Relaxed structures from a DFT study of a free-standing 1.19 nm thick (0001) film of Co (P63/mmc); 6 atomic layers, with 9.6 F atoms/nm² adsorbed in an ordered layer on the top face

They can include metastable forms, forms that only their symmetry keeps from distorting, and reference structures, such as a clean host or a free molecule. Many lattices were held, and may come from another functional.

A film (12 Co and 1 F atoms, net moment 19.9 μB), relaxed in PBEsol:
13
Lattice="3.681 2.1252 0 -1.227 2.1252 0 0 0 24.9" pbc="T T F"
Co -0.02 1.432 7.51
Co 2.434 1.433 7.509
Co 1.206 0.723 9.436
Co 2.432 2.848 9.43
Co -0.021 1.432 11.446
Co 2.433 1.432 11.45
Co 1.208 0.725 13.406
Co 2.43 2.847 13.405
Co -0.023 1.431 15.41
Co 2.44 1.436 15.416
Co 1.182 0.709 17.322
Co 2.478 2.875 17.403
F 2.342 1.38 18.765

A film (12 Co and 1 F atoms, net moment 19.8 μB), relaxed in PBEsol:
13
Lattice="3.681 2.1252 0 -1.227 2.1252 0 0 0 24.9" pbc="T T F"
Co 0.075 1.462 7.548
Co 2.53 1.463 7.551
Co 1.303 0.755 9.473
Co 2.53 2.88 9.475
Co 0.079 1.465 11.486
Co 2.531 1.464 11.489
Co 1.31 0.759 13.447
Co 2.537 2.884 13.446
Co 2.545 1.472 15.435
Co 0.083 1.467 15.453
Co 1.348 0.78 17.36
Co 2.516 2.872 17.443
F 0.202 0.119 18.819
